[Stillinger-Weber (force field)] orthorhombic HgZn3S4 [Amm2], ordered Imm2 structure: energy relative to the P-43m ordering = 5.031 meV/atom
[CAM-B3LYP] orthorhombic Au3TaSe4 [Imm2] (remark: doubtful: it includes the strain energy of another functional's geometry): energy relative to the P-43m ordering = 135.0 meV/atom
[r²SCAN] NaAg3HfS4 [P-42m]: energy relative to the P-43m ordering = 139.5 meV/atom
[BEEF-vdW] cubic Hg3ZnS4 [P-43m], ordered P-42m structure (remark: doubtful: it includes the strain energy of another functional's geometry): energy relative to the P-43m ordering = -0.050 meV/atom